Simulation summary

compound; symmetry; case; functional; unit-cell edge length a [Å]; length of lattice vector c [Å]; average nearest-neighbor distance at the 4-coordinate dopant site [Å]; relative change in volume per atom [%]
rhombohedral Al2Te3; R3; point defect Mg_Al (site 2 of 2), with 25% magnesium; PBE+D3(BJ); 7.055; 21.29; 2.834; -0.378